DFT results

Crystal  Space group  System  expt.  Method  Remark  Result
FeNiIr2  I-4m2  -  -  r²SCAN  -  incompressibility 271 GPa
aluminium oxyhydroxide  Cmc2_1  -  AlO(OH) (phase not stated): bulk modulus = 134 GPa  r²SCAN+rVV10  -  incompressibility 118 GPa
HfTi4Ru  C2/m  -  -  r²SCAN  -  average Bader volume of Hf 18.4 Å3; average Bader volume of Ti 14.1 Å3; average Bader volume of Ru 27.5 Å3
BiNiUO6  P-3  -  -  r²SCAN+U  -  ⟨μ_spin(Ni)⟩ including induced moments 2 μB
YScW2N6 (yttrium scandium tungsten nitride)  C2/c  -  -  r²SCAN  -  conduction-band density-of-states effective mass 2.2 m₀; Nc at room temperature 8.2e+19 cm⁻³; energy difference between the first and second conduction bands 0.53 eV; effective hole mass 1.1 m₀; density of states effective mass of holes 1.7 m₀; valence band effective density of states Nv at room temperature 5.3e+19 cm⁻³
Mn3CoAs2  P-4m2  -  -  r²SCAN  -  average Bader volume of Mn 11.8 Å3; average Bader volume of Co 12.1 Å3; average Bader volume of As 20.9 Å3
C10H8CdN6Se2  P2_1/c  -  -  r²SCAN+rVV10  -  formation energy from the elements 0.1 eV/atom
Ca6PuO8  Fm-3m  -  -  HSE06  -  computed Eg^dir 3.70 eV
CsRb2CaBr5  Immm  -  -  r²SCAN+rVV10  -  hole mass along the b-axis 0.68 m₀; effective hole mass parallel to a 42 m₀; mh* (∥ c) 45 m₀
SrCaPtAu  F-43m  -  -  r²SCAN  -  volume 24 Å³ per atom
CsBaBiCl6 (cesium barium bismuth chloride)  P-31c  -  -  r²SCAN+rVV10  -  average Bader volume of Cs 39.5 Å3; average Bader volume of Ba 28.4 Å3; average Bader volume of Bi 20.3 Å3; average Bader volume of Cl 37.6 Å3
Sr2Pt4ZnAs3 (strontium platinum zinc arsenide)  P-4m2  -  -  r²SCAN  -  optical absorption per unit volume of a small spherical particle in water between 400 and 700 nm 22 μm²/μm³; optical absorption per unit volume of a small spherical particle in water between 700 and 1350 nm 7.8 μm²/μm³
CaAgSF  P4/nmm  -  -  r²SCAN shifted to the HSE06 gap  -  static refractive index n(0) 2.27; electronic part of the relative permittivity (εel) 5.13; n(589 nm) 2.42; double refraction at long wavelengths 0.017; 589 nm birefringence 0.027; absorption threshold for vertical transitions at α = 1 μm⁻¹ 2.34 eV
Ge1 Pd1 Si1 Y2  C2/m  -  -  r²SCAN  -  volume 20 Å³ per atom
Mg-Ti-Rh-Zn compound MgTiRhZn  P4mm  -  -  r²SCAN  -  formation energy from the elements -0.5 eV/atom
ordered IrGa0.75Al0.25  P4/mmm  -  -  r²SCAN  -  ε2 at 3 eV excluding the intraband (Drude) term 14; ε2 at 5 eV excluding the intraband (Drude) term 7.2
CrNiP (chromium nickel phosphide)  P-62m  -  -  r²SCAN  -  optical absorption per unit volume of a small spherical particle in water between 400 and 700 nm 14 μm²/μm³; optical absorption per unit volume of a small spherical particle in water between 700 and 1350 nm 4.6 μm²/μm³
La-Co-Bi compound La6Co13Bi  I4/mcm  -  -  r²SCAN  -  mean atoms-in-molecules (AIM) charge on La 1.05 e; mean atoms-in-molecules (AIM) charge on Co -0.34 e; mean atoms-in-molecules (AIM) charge on Bi -1.80 e
Ca2C2H  C2/c  -  -  r²SCAN  -  ε2 at 0.5 eV excluding the intraband (Drude) term 16; ε2 at 0.75 eV excluding the intraband (Drude) term 8.0; ε2 at 1 eV excluding the intraband (Drude) term 9.4; ε2 at 1.25 eV excluding the intraband (Drude) term 5.3; ε2 at 1.5 eV excluding the intraband (Drude) term 3.1; ε2 at 2 eV excluding the intraband (Drude) term 2.2
Ba2SnS4  P21/c  -  -  r²SCAN+rVV10 shifted to the HSE06 gap  -  absorption threshold for vertical transitions at α = 1 μm⁻¹ 3.10 eV; computed absorption threshold measured from the band-gap energy 0.08 eV; absorption threshold for vertical transitions at α = 10 μm⁻¹ 3.62 eV; direct absorption coefficient at 589 nm 0.00 per μm; ideal solar cell efficiency for a 0.5 μm thick absorber with direct absorption only 3.5 %
C17H18O5  C2  -  -  r²SCAN+SOC  -  hole-band spin splitting 0.00 meV; spin splitting ΔCB 0.00 meV
Sr2TiNbO6 (strontium titanium niobium oxide)  P4/mmm  -  -  r²SCAN+U  metallic, and in good metals electrons carry most of the heat  bulk modulus divided by modulus of rigidity 1.75; longitudinal sound velocity 7.79 km s⁻¹; shear-wave speed cs 4.44 km s⁻¹; average speed of sound 4.93 km s⁻¹; Debye temperature 631 K; minimum lattice thermal conductivity 1.7 W/m-K
PdNpI6 (palladium neptunium iodide)  C2/m  237Np Mössbauer resonance  -  r²SCAN+rVV10  -  isomer shift at Np nuclei (NpAl2 standard) 3 mm/s
Ni-Ru-Pt compound Ni6RuPt  P4/mmm  -  -  r²SCAN  -  mean atoms-in-molecules (AIM) charge on Ni 0.13 e; mean atoms-in-molecules (AIM) charge on Ru -0.06 e; mean atoms-in-molecules (AIM) charge on Pt -0.70 e